borophosphosilicate glass (BPSG) with 3 B and 2 P atoms per 14 Si atoms (Si28B6P4O75 cell), reaction Si-O + CH3OH → Si-OCH3 + H-O of one molecule with one Si-O bond, at one 1.63 Å bond in a linkage with Si–O–P angle 151°, chosen for a low saddle-point energy, nearest neighbours 4 O for the attacked Si and 1 P plus 1 Si for the leaving O; r2SCAN+rVV10 (remark: this method missed its lab check on reaction energies; the glass is a bond-switching model); Gibbs energy of reaction Δ_rG (25 °C, all partial pressures 1 bar): -0.01 eV; Gibbs energy of reaction Δ_rG (400 °C, all partial pressures 1 bar): 0.67 eV; Gibbs energy of reaction Δ_rG (900 °C, all partial pressures 1 bar): 1.52 eV
amorphous-phase ZnSnO3, reaction Sn-O + H2O → Sn-OH + H-O of one molecule with one Sn-O bond, for one 2.15 Å Sn–O bond chosen for a low-energy transition state, attacked Sn bonded to 6 O, leaving O bonded to 2 Sn and 1 Zn at 102° and 103° to that bond; r2SCAN+rVV10 (remark: this method missed its lab check on reaction energies; a learned potential made the glass; other bonds change too; the search is unsure in glasses with a metal; the attacked bond doesn't fully break); Gibbs energy of reaction Δ_rG (25 °C, all partial pressures 1 bar): 0.41 eV; Gibbs energy of reaction Δ_rG (400 °C, all partial pressures 1 bar): 1.09 eV; Gibbs energy of reaction Δ_rG (900 °C, all partial pressures 1 bar): 1.95 eV
amorphous-phase La2O3, reaction La-O + NH3 → La-NH2 + H-O of one molecule with one La-O bond, at one representative 2.34 Å La–O bond, attacked La coordinated by 7 O, leaving O by 4 La at 96°, 102° and 102° to that bond; r2SCAN+rVV10 (remark: this method missed its lab check on reaction energies; a learned potential made the glass; other bonds change too; the search is unsure in glasses with a metal; the attacked bond doesn't fully break); Gibbs energy of reaction Δ_rG (25 °C, all partial pressures 1 bar): 0.53 eV; Gibbs energy of reaction Δ_rG (400 °C, all partial pressures 1 bar): 1.14 eV; Gibbs energy of reaction Δ_rG (900 °C, all partial pressures 1 bar): 1.90 eV
methyl-terminated OSG (SiCOH) with Me/Si = 1.0 (Si22C22O33H66 cell), reaction Si-CH3 + CH3OH → Si-OCH3 + CH4 of one molecule with one Si-CH3 bond, for one 1.84 Å Si–C bond selected for low transition-state energy, attacked Si coordinated by 3 O and 1 C, leaving C by 3 H and 1 Si, at 111°, 111° and 112° to the breaking bond; r2SCAN+rVV10 (remark: this method missed its lab check on reaction energies; the glass is a bond-switching model); free energy change of the reaction at 25 °C with the by-product evolved as gas and every gaseous species at 1 bar: -1.13 eV; free energy change of the reaction at 400 °C with the by-product evolved as gas and every gaseous species at 1 bar: -1.01 eV; free energy change of the reaction at 900 °C with the by-product evolved as gas and every gaseous species at 1 bar: -0.83 eV
amorphous-phase InGaZnO4, reaction Ga-O + HBr → Ga-Br + H-O of one molecule with one Ga-O bond, single typical site, bond length 1.84 Å, target Ga coordination: 4 O, leaving O coordination: 2 Ga and 1 Zn, angles to the bond at O: 118°, 122°; r2SCAN+rVV10 (remark: this method missed its lab check on reaction energies; a learned potential made the glass; other bonds change too; the search is unsure in glasses with a metal; the molecule falls apart with no barrier; the attacked bond doesn't fully break; includes a lasting rearrangement of the glass); Gibbs energy of reaction Δ_rG (25 °C, all partial pressures 1 bar): 2.42 eV; Gibbs energy of reaction Δ_rG (400 °C, all partial pressures 1 bar): 3.03 eV; Gibbs energy of reaction Δ_rG (900 °C, all partial pressures 1 bar): 3.81 eV
amorphous-phase Al3O3N, reaction Al-O + HCl → Al-Cl + H-O of one molecule with one Al-O bond, single representative site, d(Al–O) = 1.83 Å, attacked Al coordination: 4 O + 1 N, leaving O coordination: 3 Al, ∠Al–O–Al = 114° and 129° to the breaking bond; r2SCAN+rVV10 (remark: this method missed its lab check on reaction energies; a learned potential made the glass; other bonds change too; the search is unsure in glasses with a metal; the molecule falls apart with no barrier; the attacked bond doesn't fully break); Gibbs energy of reaction Δ_rG (25 °C, all partial pressures 1 bar): 3.52 eV; Gibbs energy of reaction Δ_rG (400 °C, all partial pressures 1 bar): 4.15 eV; Gibbs energy of reaction Δ_rG (900 °C, all partial pressures 1 bar): 4.96 eV
amorphous-phase GeSe, reaction Ge-Se + NH3 → Ge-NH2 + H-Se of one molecule with one Ge-Se bond, one representative reaction site, 2.4 Å bond, target Ge linked to 2 Se and 2 Ge, leaving-group Se linked to 2 Ge at 96° to that bond; r2SCAN+rVV10 (remark: this method missed its lab check on reaction energies; a learned potential made the glass; other bonds change too; the attacked bond doesn't fully break); Gibbs energy of reaction Δ_rG (25 °C, all partial pressures 1 bar): 1.74 eV; Gibbs energy of reaction Δ_rG (400 °C, all partial pressures 1 bar): 2.35 eV; Gibbs energy of reaction Δ_rG (900 °C, all partial pressures 1 bar): 3.12 eV
amorphous-phase CaMgSi2O6, reaction Ca-O + HF → Ca-F + H-O of one molecule with one Ca-O bond, calcium–oxygen bond of 2.36 Å taken as representative, attacked calcium with 6 O neighbours, leaving oxygen bonded to 1 Si, 1 Mg and 1 Ca at 104° and 129° to the bond; r2SCAN+rVV10 (remark: this method missed its lab check on reaction energies; a learned potential made the glass; other bonds change too; the search is unsure in glasses with a metal; the attacked bond doesn't fully break); Gibbs energy of reaction Δ_rG (25 °C, all partial pressures 1 bar): 0.28 eV; Gibbs energy of reaction Δ_rG (400 °C, all partial pressures 1 bar): 0.87 eV; Gibbs energy of reaction Δ_rG (900 °C, all partial pressures 1 bar): 1.64 eV
sp²-bonded amorphous BN, reaction B-N + HBr → B-Br + H-N of one molecule with one B-N bond, for one representative 1.44 Å B–N bond, attacked B coordinated by 3 N, leaving N by 3 B, at 110° and 119° to the breaking bond; r2SCAN+rVV10 (remark: this method missed its lab check on reaction energies; the glass is a bond-switching model); Gibbs energy of reaction Δ_rG (25 °C, all partial pressures 1 bar): 2.32 eV; Gibbs energy of reaction Δ_rG (400 °C, all partial pressures 1 bar): 2.94 eV; Gibbs energy of reaction Δ_rG (900 °C, all partial pressures 1 bar): 3.74 eV
amorphous-phase Ta3N5, reaction Ta-N + HCl → Ta-Cl + H-N of one molecule with one Ta-N bond, at one representative 2.04 Å Ta–N bond, attacked Ta coordinated by 5 N, leaving N by 4 Ta at 97°, 98° and 140° to that bond; r2SCAN+rVV10 (remark: this method missed its lab check on reaction energies; a learned potential made the glass; other bonds change too; the search is unsure in glasses with a metal; the molecule splits at another bond first; the attacked bond doesn't fully break); Gibbs energy of reaction Δ_rG (25 °C, all partial pressures 1 bar): 1.96 eV; Gibbs energy of reaction Δ_rG (400 °C, all partial pressures 1 bar): 2.59 eV; Gibbs energy of reaction Δ_rG (900 °C, all partial pressures 1 bar): 3.41 eV
amorphous-phase Nb2O5, reaction Nb-O + H2 → Nb-H + H-O of one molecule with one Nb-O bond, attack at the Nb of one NbO6 unit, 1.86 Å bond taken as typical, leaving O shared by 2 Nb with a bridging angle of 145°; r2SCAN+rVV10 (remark: this method missed its lab check on reaction energies; a learned potential made the glass; other bonds change too; the search is unsure in glasses with a metal; reducing the cations instead may be far more favourable; the attacked bond doesn't fully break); Gibbs energy of reaction Δ_rG (25 °C, all partial pressures 1 bar): 1.45 eV; Gibbs energy of reaction Δ_rG (400 °C, all partial pressures 1 bar): 1.95 eV; Gibbs energy of reaction Δ_rG (900 °C, all partial pressures 1 bar): 2.63 eV
amorphous-phase Si2N2O, reaction Si-N + CH3OH → Si-OCH3 + H-N of one molecule with one Si-N bond, one representative 1.69 Å bond, attacked Si coordinated by 1 O and 3 N, leaving N by 3 Si at 90° and 156° to that bond; r2SCAN+rVV10 (remark: this method missed its lab check on reaction energies; a learned potential made the glass; other bonds change too; the attacked bond doesn't fully break); Gibbs energy of reaction Δ_rG (25 °C, all partial pressures 1 bar): 3.37 eV; Gibbs energy of reaction Δ_rG (400 °C, all partial pressures 1 bar): 4.17 eV; Gibbs energy of reaction Δ_rG (900 °C, all partial pressures 1 bar): 5.19 eV
amorphous-phase HfAl2O5, reaction Al-O + H2 → Al-H + H-O of one molecule with one Al-O bond, for cleavage of one typical 1.79 Å bond between the Al under attack (bound to 4 O) and the departing O (bound to 2 Al and 2 Hf, at 107°, 109° and 110° to that bond); r2SCAN+rVV10 (remark: this method missed its lab check on reaction energies; a learned potential made the glass; other bonds change too; the search is unsure in glasses with a metal; the attacked bond doesn't fully break); Gibbs energy of reaction Δ_rG (25 °C, all partial pressures 1 bar): 2.56 eV; Gibbs energy of reaction Δ_rG (400 °C, all partial pressures 1 bar): 3.06 eV; Gibbs energy of reaction Δ_rG (900 °C, all partial pressures 1 bar): 3.73 eV
amorphous-phase La2Si2O7, reaction Si-O + H2S → Si-SH + H-O of one molecule with one Si-O bond, one bond selected for low product energy, r = 1.58 Å, CN(attacked Si) = 4 O, CN(leaving O) = 1 Si + 2 La, angles to the bond at the leaving atom 103° and 147°; r2SCAN+rVV10 (remark: this method missed its lab check on reaction energies; a learned potential made the glass; other bonds change too; the search is unsure in glasses with a metal; the molecule falls apart with no barrier; the attacked bond doesn't fully break); Gibbs energy of reaction Δ_rG (25 °C, all partial pressures 1 bar): 1.22 eV; Gibbs energy of reaction Δ_rG (400 °C, all partial pressures 1 bar): 1.90 eV; Gibbs energy of reaction Δ_rG (900 °C, all partial pressures 1 bar): 2.76 eV
amorphous silicon oxycarbide with 9% C and no H (modelled as Si42C10O64), reaction Si-O + HBr → Si-Br + H-O of one molecule with one Si-O bond, at one 1.67 Å bond picked for a low product, with the attacked Si bonded to 4 O, and the leaving O to 2 Si at an angle of 133° to the bond; r2SCAN+rVV10 (remark: this method missed its lab check on reaction energies; the glass is a bond-switching model); Gibbs energy of reaction Δ_rG (25 °C, all partial pressures 1 bar): -0.47 eV; Gibbs energy of reaction Δ_rG (400 °C, all partial pressures 1 bar): 0.07 eV; Gibbs energy of reaction Δ_rG (900 °C, all partial pressures 1 bar): 0.75 eV
amorphous-phase Zr2Al2O7, reaction Al-O + HCl → Al-Cl + H-O of one molecule with one Al-O bond, single typical site, bond length 1.81 Å, target Al coordination: 5 O, leaving O coordination: 1 Al and 2 Zr, angles to the bond at O: 101°, 125°; r2SCAN+rVV10 (remark: this method missed its lab check on reaction energies; a learned potential made the glass; other bonds change too; the search is unsure in glasses with a metal; the molecule falls apart with no barrier; the attacked bond doesn't fully break); Gibbs energy of reaction Δ_rG (25 °C, all partial pressures 1 bar): 2.25 eV; Gibbs energy of reaction Δ_rG (400 °C, all partial pressures 1 bar): 2.87 eV; Gibbs energy of reaction Δ_rG (900 °C, all partial pressures 1 bar): 3.68 eV